| crystal | symmetry | functional | result |
|---|---|---|---|
| hexagonal Er(OH)₃ (erbium hydroxide) | P6₃/m, No. 176 | r2SCAN | average on-site force constant of Er 244 N/m; average on-site force constant of O 382 N/m; average on-site force constant of H 286 N/m |
| orthorhombic BaY₂O₄ (barium yttrium oxide) | Pnma, No. 62 | r2SCAN | average on-site force constant of Ba 121 N/m; average on-site force constant of Y 226 N/m; average on-site force constant of O 132 N/m |
| monoclinic CsO₃ (cesium ozonide) | P2₁/c, No. 14 | r2SCAN | average on-site force constant of Cs 32 N/m; average on-site force constant of O 254 N/m |
| trigonal HgAsO₃ | P3̄1m, No. 162 | r2SCAN | average on-site force constant of Hg 104 N/m; average on-site force constant of As 573 N/m; average on-site force constant of O 271 N/m |
| cubic Cs₂ZrCl₆ (cesium zirconium chloride) | Fm3̄m, No. 225 | r2SCAN+rVV10 | average on-site force constant of Cs 27 N/m; average on-site force constant of Zr 243 N/m; average on-site force constant of Cl 71 N/m |
| orthorhombic Hg₃Rb₂Se₄ | Ibam, No. 72 | r2SCAN+rVV10 | average on-site force constant of Rb 23 N/m; average on-site force constant of Hg 94 N/m; average on-site force constant of Se 90 N/m |
| trigonal HfRh₂Ba₃O₉ | P3̄m1, No. 164 | r2SCAN | average on-site force constant of Ba 110 N/m; average on-site force constant of Rh 429 N/m; average on-site force constant of Hf 294 N/m; average on-site force constant of O 149 N/m |
| monoclinic LaSeO₃F | P2₁/m, No. 11 | r2SCAN | average on-site force constant of La 201 N/m; average on-site force constant of Se 559 N/m; average on-site force constant of O 216 N/m; average on-site force constant of F 64 N/m |
| α-copper pyrophosphate | - | r2SCAN | average on-site force constant of Cu 205 N/m; average on-site force constant of P 981 N/m; average on-site force constant of O 367 N/m |
| rhombohedral Ge₅Te₆ | R3̄m, No. 166 | r2SCAN+rVV10 | average on-site force constant of Ge 61 N/m; average on-site force constant of Te 77 N/m |
| inverse spinel nickel indium sulfide | Imma, No. 74 | r2SCAN | average on-site force constant of Ni 92 N/m; average on-site force constant of In 139 N/m; average on-site force constant of S 127 N/m |
| inverse spinel NiFe2O4 | Imma | r2SCAN+U | average on-site force constant of Ni 219 N/m; average on-site force constant of Fe 273 N/m; average on-site force constant of O 206 N/m |
| monoclinic TaMg₂N₃ | C2/c, No. 15 | r2SCAN | average on-site force constant of Mg 159 N/m; average on-site force constant of Ta 539 N/m; average on-site force constant of N 266 N/m |
| monoclinic SnTeSe₄ | P2/m, No. 10 | r2SCAN+rVV10 | average on-site force constant of Sn 133 N/m; average on-site force constant of Te 118 N/m; average on-site force constant of Se 84 N/m |
| trigonal Zn₂Cu₂Ca₃As₄ | P3̄m1, No. 164 | r2SCAN | average on-site force constant of Ca 70 N/m; average on-site force constant of Cu 88 N/m; average on-site force constant of Zn 77 N/m; average on-site force constant of As 125 N/m |
| spinel Rh₂MnO₄ | - | r2SCAN+U | average on-site force constant of Mn 143 N/m; average on-site force constant of Rh 499 N/m; average on-site force constant of O 230 N/m |
| cubic Rb₂SeCl₆ | Fm3̄m, No. 225 | r2SCAN+rVV10 | average on-site force constant of Rb 23 N/m; average on-site force constant of Se 212 N/m; average on-site force constant of Cl 59 N/m |
| rhombohedral Mn₃YBa₄O₁₂ | R3̄m, No. 166 | r2SCAN+U | average on-site force constant of Ba 72 N/m; average on-site force constant of Y 217 N/m; average on-site force constant of Mn 390 N/m; average on-site force constant of O 164 N/m |
| orthorhombic Bi₂SrBa₂ | Cmc2₁, No. 36 | r2SCAN+rVV10 | average on-site force constant of Ba 42 N/m; average on-site force constant of Sr 70 N/m; average on-site force constant of Bi 57 N/m |
| rhombohedral RuZnLa₂O₆ | R3̄, No. 148 | r2SCAN | average on-site force constant of La 156 N/m; average on-site force constant of Zn 149 N/m; average on-site force constant of Ru 511 N/m; average on-site force constant of O 152 N/m |
| trigonal GaBaTeO₆ | P3̄1c, No. 163 | r2SCAN | average on-site force constant of Ba 71 N/m; average on-site force constant of Ga 183 N/m; average on-site force constant of Te 503 N/m; average on-site force constant of O 193 N/m |
| triclinic PdP₃O₉ | P1̄, No. 2 | r2SCAN | average on-site force constant of Pd 421 N/m; average on-site force constant of P 972 N/m; average on-site force constant of O 383 N/m |
| CrCl3 | C2/m | r2SCAN+U+rVV10 | average on-site force constant of Cr 233 N/m; average on-site force constant of Cl 106 N/m |
| KBiTe2 | R-3m | r2SCAN+rVV10 | average on-site force constant of K 29 N/m; average on-site force constant of Bi 70 N/m; average on-site force constant of Te 63 N/m |
| rhombohedral Pd₂Ca₃ | R3̄, No. 148 | r2SCAN | average on-site force constant of Ca 58 N/m; average on-site force constant of Pd 47 N/m |
| Mg2InWO6 | P1 | r2SCAN+U | average on-site force constant of Mg 167 N/m; average on-site force constant of In 272 N/m; average on-site force constant of W 559 N/m; average on-site force constant of O 215 N/m |
| hexagonal FeSr₃N₃ | P6₃/m, No. 176 | r2SCAN | average on-site force constant of Sr 93 N/m; average on-site force constant of Fe 479 N/m; average on-site force constant of N 164 N/m |
| spinel zinc ferrite | Fd3̄m, No. 227 | r2SCAN+U | average on-site force constant of Zn 157 N/m; average on-site force constant of Fe 247 N/m; average on-site force constant of O 199 N/m |
| CuGa2AsSe2 | I-4m2 | r2SCAN | average on-site force constant of Cu 66 N/m; average on-site force constant of Ga 147 N/m; average on-site force constant of As 189 N/m; average on-site force constant of Se 140 N/m |
| orthorhombic InYBa₂S₅ | Cmc2₁, No. 36 | r2SCAN+rVV10 | average on-site force constant of Ba 77 N/m; average on-site force constant of Y 136 N/m; average on-site force constant of In 156 N/m; average on-site force constant of S 99 N/m |
| gamma-eucryptite (AlLiSiO₄) | Pc, No. 7 | r2SCAN | average on-site force constant of Li 66 N/m; average on-site force constant of Al 479 N/m; average on-site force constant of Si 763 N/m; average on-site force constant of O 346 N/m |
| Heusler Ni2ZrGa | Fm-3m | r2SCAN | average on-site force constant of Ni 64 N/m; average on-site force constant of Zr 193 N/m; average on-site force constant of Ga 111 N/m |